At the r2SCAN level, Mn2Ir5GaB2 in P4/mbm, #127 shows an energy of formation of -0.49 eV/atom. At the r2SCAN level, Sr2MgO2Cl2 in I4/mmm, #139 shows an energy of formation of -2.92 eV/atom. According to r2SCAN+rVV10, Na3AgU2Se6 in C2/m, #12 has an energy of formation of -1.34 eV/atom. At the r2SCAN level, Na2SrGeS4 in R3c shows an energy of formation of -1.39 eV/atom. According to r2SCAN, Ta2NbRu3 in Pmma, #51 has an energy of formation of -0.34 eV/atom. According to r2SCAN, Li3Sc3HfSe8 in R-3m, #166 has an energy of formation of -1.77 eV/atom. At the r2SCAN+rVV10 level, Rb2U2VS6 in C2/m shows an energy of formation of -1.65 eV/atom. According to r2SCAN+rVV10, CaHg3Cl8 in Cm, #8 has an energy of formation of -1.25 eV/atom. According to r2SCAN, LiMgPd2Al2 in P-3m1, #164 has an energy of formation of -0.70 eV/atom. According to r2SCAN, Ti5Zn2Ga5 in C2/m, #12 has an energy of formation of -0.41 eV/atom. At the r2SCAN level, K2Ac2Ti3O10 in I4/mmm shows an energy of formation of -3.33 eV/atom. According to r2SCAN+rVV10, C13H13ClN2O in P-1, #2 has an energy of formation of -0.17 eV/atom. According to r2SCAN+U, CuFeRhO4 in C2221, #20 has an energy of formation of -1.17 eV/atom. According to r2SCAN, AgF (silver(I) fluoride) in Pm-3m, #221 has an energy of formation of -1.15 eV/atom. In the lab, AgF (Fm-3m) shows a formation enthalpy of -204.6 kJ/mol (298 K). At the r2SCAN+rVV10 level, C21H15F2NO in P21, #4 shows an energy of formation of -0.15 eV/atom. At the r2SCAN level, V4Rh5Sb5 in I-4, #82 shows an energy of formation of -0.46 eV/atom. According to r2SCAN+rVV10, Ca8BiAs5 in I-4, #82 has an energy of formation of -1.28 eV/atom. According to r2SCAN, Hf3Cu2Al3 in Cmcm, #63 has an energy of formation of -0.39 eV/atom. At the r2SCAN+rVV10 level, CsCdScSe3 in P21/m, #11 shows an energy of formation of -1.47 eV/atom. According to r2SCAN, Y3Cu8Zn3 in Immm has an energy of formation of -0.24 eV/atom. At the r2SCAN level, CaMg2Ga2 in C2/m, #12 shows an energy of formation of -0.31 eV/atom. At the r2SCAN level, La2TiPd3Sn4 in P-4m2, #115 shows an energy of formation of -0.78 eV/atom. According to r2SCAN+U, CoCr3(PO4)6 in P1, #1 has an energy of formation of -2.04 eV/atom. At the r2SCAN+rVV10 level, CsNbOCl4 in C2, #5 shows an energy of formation of -2.13 eV/atom.